Calculated properties

[DFT-LDA] tetragonal InSc2Mg (No. 123), Cd_In defect, on 1 of 8 sublattice sites: average DOS within approximately ±0.4 eV of the Fermi level = 0.940 states/eV per atom
[OFR2] hexagonal Sc4MgC2S (No. 187), Vac_S⁰ defect, 32-site supercell, all Δμ = 0 relative to the elemental phases (remark: doubtful: it includes the strain energy of another functional's geometry): E_form = 4.49 eV
[GGA-PBEsol] rhombohedral BiRh2MgO6 (No. 146), C_O defect (3-fold site), on 1 of 24 sublattice sites: substitutional energy = 4.31 eV
[r2SCAN meta-GGA] hexagonal In6Y2La (No. 191): average volume per atom = 26.2 Å³ per atom
[HSE06 hybrid DFT] monoclinic ordered In0.2Ga0.8P0.4Sb0.6 (No. 8), Sn_Sb defect (next to 2 Ga and 2 In), on 1 of 9 sublattice sites: substitutional energy = 0.76 eV
[rVV10] hexagonal TaN (No. 189), Cu_Ta defect (3-fold site), on 1 of 18 sublattice sites: average DOS within approximately ±0.4 eV of the Fermi level = 0.203 states/eV per atom
[HSE12] monoclinic BaCs2I4 (No. 12): calculated minimum vertical band gap = 4.912 eV, hole effective mass (harmonic mean over directions) = 0.939 m_e
[GGA-PBEsol] C15 NbCr2 (Fd-3m), Ta substituting for Cr, 1 in 16: average DOS within approximately ±0.4 eV of the Fermi level = 1.057 states/eV per atom
[HSE06 hybrid DFT] rhombohedral Au (0001) (No. 166), 14.3 Å thick film (remark: doubtful): E_vac − E_F = 5.13 eV; vs experimental value: Au (Fm-3m): work function = 5.1 eV (approximate)
[PBEsol+U] tetragonal PrSF (No. 129): net magnetic moment μ = 0.67 μ_B/atom
[HSE06+D3] Mo2SeS3 (Pm), sheet, 2 layers: calculated minimum vertical band gap = 1.874 eV
[GGA-PBEsol] tetragonal Co2FeCr (No. 119) (remark: doubtful): average volume per atom = 10.5 Å³ per atom
[HSE06 hybrid DFT] tetragonal VTi (No. 129): average DOS within approximately ±0.4 eV of the Fermi level = 0.938 states/eV per atom
[r2SCAN meta-GGA] tetragonal AlMg2Ca3 (110) (No. 123), 8.1 Å thick film: average nearest-neighbor distance ⟨d_NN⟩ = 3.291 angstrom, slab thickness d between the centres of the outermost atoms = 5.573 angstrom, minimum atomic pair distance r_min = 3.209 angstrom
[r2SCAN meta-GGA] trigonal Cu2ScCaGe2 (No. 164): average volume per atom = 18.2 Å³ per atom
[HSE06 hybrid DFT] rhombohedral CoV3Ta2 (No. 166), Nb_V defect, on 1 of 12 sublattice sites: average DOS within approximately ±0.4 eV of the Fermi level = 0.754 states/eV per atom
[PBEsol+D3(BJ)] tetragonal ordered Cs0.25Rb0.25K0.5NaSe (No. 107) (remark: doubtful: it includes the strain energy of another functional's geometry): enthalpy of mixing ΔH_mix from the P4mm end members RbKNa2Se2 and CsKNa2Se2 = 0.630 meV atom⁻¹
[DFT-LDA] monoclinic Al8CuMoTa (No. 8), Vac_Al⁰ defect (next to 8 Al, 2 Cu and 2 Ta), 33-site supercell, all Δμ = 0 relative to the elemental phases (remark: doubtful: it includes the strain energy of another functional's geometry): E_form = 1.84 eV
[PET-OMat-S (machine-learned potential)] cubic NiLuLiGe (No. 216): Hill-averaged shear modulus G_H = 53.89 GPa, Young's modulus E in the Hill approximation = 135.6 GPa, C11 = 155.4 GPa, C12 = 62.25 GPa, C44 = 59.39 GPa, VRH Poisson's ratio = 0.258
[WC] tetragonal Cu4AgCo (110) (No. 99), 3.7 Å thick film: calculated band-gap energy = 0.00 eV
[HSE06 hybrid DFT] In2Al3P3As2 (Cm), (010) surface, 6.1 Å film: calculated minimum vertical band gap = 1.362 eV
[GGA-PBEsol] tetragonal PtVNb6 (100) (No. 139), 6.8 Å thick film: average DOS within approximately ±0.2 eV of the Fermi level = 1.175 states/eV per atom
[r2SCAN+D3(BJ)] rhombohedral CrS2 (No. 160), freestanding sheet, 4 layers thick: average nearest-neighbor distance ⟨d_NN⟩ = 2.275 angstrom, distance between the outermost atomic planes = 21.12 angstrom, mean interlayer spacing ⟨d⟩ = 6.071 angstrom
[r2SCAN meta-GGA] cubic Al2YLa (No. 225), Ni_Al defect, on 1 of 16 sublattice sites: average DOS within approximately ±0.4 eV of the Fermi level = 0.501 states/eV per atom
[BEEF-vdW] hexagonal Ni3Mo (10-10) (No. 194), 8.7 Å thick film: E_vac − E_F = 4.77 eV
[PET-OMAD-S (machine-learned potential)] hexagonal Hf2GeSb (No. 194), Sn_Ge defect, on 1 of 8 sublattice sites: substitutional energy = 1.30 eV
[HSE06 hybrid DFT] Mg3HfTi2Pd6 (Cmmm): formation energy from the elements = -0.76 eV/atom
[r2SCAN meta-GGA] monoclinic Al2Ga4P3As3 (No. 6): cell length a = 6.811 angstrom, unit-cell parameter b = 3.937 angstrom, c lattice constant = 9.630 angstrom
[HSE06 hybrid DFT] tetragonal CoTi4Zr (No. 123): average DOS within approximately ±0.2 eV of the Fermi level = 0.694 states/eV per atom, DOS spin polarization near E_F = -1.47 %, maximum atom-resolved spin moment = 1.587 Bohr magnetons
[DD-RSH-CAM] double perovskite WCdBa2O6, Hg_Cd defect, on 1 of 4 sublattice sites (remark: doubtful: the step to a band edge, which was taken from another method's bands, may not hold here): calculated max. energy gap near E_F = 5.140 eV, calculated gap between the highest occupied and lowest unoccupied levels = 5.140 eV
[r2SCAN meta-GGA] CaLa2Si2 (P4/mbm), Zn substituting for Si, 1 in 12: substitutional energy = 1.46 eV
[SG4] tetragonal Pd6HfCa (No. 123), Ba_Ca defect, on 1 of 4 sublattice sites (remark: doubtful: it includes the strain energy of another functional's geometry): substitutional energy = 0.93 eV